First-principles data

According to HSE06 ΔSCF, a Si atom (bonded to 2 O at 1.62 to 1.63 Å and 2 C at 1.79 to 1.89 Å; 2.4 Å from the defect's centre; 0.1 Å into the amorphous SiO2 from the interface) at N on C's site with added H (charge 0; 2.1 Å into the 4H-SiC from the interface) in a stack of SiO2 on 4H-SiC(11-20) (remark: atoms' shifts narrowly missed their lab check; one small model of the interface; the frozen core made Si's shifts 12% too large in test molecules; includes this model's interface dipole) has a Si 2p core-level shift (CLS) referenced to the average binding energy inside the 4H-SiC with the defect absent of 0.64 eV.
According to r²SCAN ΔSCF on HSE06 geometries, a Si atom (bonded to 3 O at 1.62 to 1.65 Å and 1 Si at 2.33 Å; 1.5 Å from the defect's centre; 1.7 Å into the amorphous SiO2 from the interface) at an O vacancy (charge 0; 2.5 Å into the amorphous SiO2 from the interface) in a stack of SiO2 on Si(111) (remark: atoms' shifts narrowly missed their lab check; one small model of the interface; the frozen core made Si's shifts 12% too large in test molecules; includes this model's interface dipole) has a Si 2p core-level shift relative to the mean binding energy inside defect-free Si of 2.74 eV.
At the r²SCAN ΔSCF on HSE06 geometries level, a Si atom (bonded to 4 N at 1.68 to 1.79 Å; 2.3 Å from the defect's centre; 1.0 Å into the amorphous Si3N4 from the interface) at interstitial H (charge +1; 0.4 Å into the Si from the interface) in a stack of Si(001)–Si3N4 interface (remark: atoms' shifts narrowly missed their lab check; one small model of the interface; the frozen core made Si's shifts 12% too large in test molecules) shows a Si 2p core-level shift relative to the same atom in the defect-free structure of 0.79 eV.
At the HSE06 ΔSCF level, a Si atom (bonded to 2 O at 1.64 to 1.67 Å and 2 Si at 2.34 to 2.39 Å; bonded to the added O; 0.4 Å into the Si0.75Ge0.25 from the Si0.75Ge0.25/SiO2 interface at the channel's upper face) at an O vacancy with added H and OH (charge 0; 0.2 Å into the amorphous SiO2 from the Si0.75Ge0.25/SiO2 interface at the channel's upper face) in a stack of HfO2/SiO2 on strained Si0.75Ge0.25(001) lattice-matched in plane to Si (remark: atoms' shifts narrowly missed their lab check; one small model of the interface; the alloy is an ordered stand-in; the frozen core made Si's shifts 12% too large in test molecules) shows a ΔEB(Si 2p) with respect to the mean EB inside the Si0.75Ge0.25 without the defect of 1.91 eV.